Computed values

| Formula | Space group | Method | Remark | Enthalpy of formation [eV/atom] | observed |
|---|---|---|---|---|---|
| HfMoNiSi2 | I-4m2, #119 | GAM | - | -0.60 | - |
| CdZnSeTe | R3m, #160 | GGA-PBEsol | - | -0.49 | - |
| Sr2LaTaO6 | C2/m, #12 | SevenNet-0 (machine-learned potential) | - | -3.14 | - |
| MgGeSbAsO8 | Cm, #8 | vdW-DF-cx | - | -1.47 | - |
| La2YFe2RuSi6 | C2/m | r2SCAN meta-GGA | - | -0.60 | - |
| MgSnAsSb | R3m, #160 | BEEF-vdW | - | -0.24 | - |
| Zn5S3Te2 | C2 | MACE-MPA-0 (machine-learned potential) | - | -0.65 | - |
| NiAg2Zn3 | P4/mmm | BEEF-vdW | - | -0.10 | - |
| Zn3InAlS6 | R3, #146 | optB88-vdW | - | -1.00 | - |
| RuCoGaGe | F-43m | r2SCAN meta-GGA | - | -0.13 | - |
| CaAc2O4 | I4/mmm, #139 | DFT-LDA | - | -3.38 | - |
| YSc2InN | P4/mmm, #123 | r2SCAN meta-GGA | - | -1.23 | - |
| HfTa4 | C2/m, #12 | HSE06 hybrid DFT | - | 0.09 | - |
| Ta2Pb | I4/mmm, #139 | RPA@r2SCAN | - | 0.23 | - |
| Ge5C3 | I-42m, #121 | r2SCAN meta-GGA | - | 0.49 | - |
| LuLi5F8 | I-4m2 | r2SCAN+SOC | - | -3.47 | - |
| ScHfAu4 | P4/mmm, #123 | GGA-PBEsol | - | -0.75 | - |
| TiZr2 | I4/mmm, #139 | GGA-PBEsol | doubtful: it relaxed to a cell whose proportions differ from the given one's by over 8% | 0.06 | - |
| Al3PBi2 | P3m1, #156 | AM05 | - | 0.03 | - |
| DyRuSi3 | I4mm, #107 | GGA-PBEsol | - | -0.73 | - |
| Ta4Si3GeS4 | I-42m, #121 | DFT-LDA | doubtful: it includes the strain energy of another functional's geometry | -0.71 | - |
| Ir2B | P6_3/mmc, #194 | optPBE-vdW | - | -0.12 | - |
| zinc-blende aluminum phosphide | - | GGA-PBEsol | - | -0.57 | formation enthalpy = -166.5 kJ/mol (single crystal, 298 K) |
| Mo2CuAl5 | P4/mmm | mBEEF | doubtful: it includes the strain energy of another functional's geometry | -0.32 | - |
| HfTi2AlB | P4/mmm, #123 | r2SCAN meta-GGA | - | -0.43 | - |
| HfZrSiP | R3m, #160 | GGA-PBEsol | - | -0.96 | - |
| Hg5S3SeTe | R3m, #160 | GGA-PBEsol | - | -0.17 | - |
| SiGeO4 | Pnc2, #30 | SevenNet-0+D3(BJ) (machine-learned potential) | - | -2.20 | - |
| Sn5GeSi4 | Imm2, #44 | r2SCAN meta-GGA | - | 0.12 | - |
| In2GaAlAs3P | Cm, #8 | GGA-PBEsol | - | -0.29 | - |
| Na2HfWO6 | R-3, #148 | HSE06 hybrid DFT | - | -2.56 | - |
| LaCuO2 | P63/mmc | WC | - | -2.39 | - |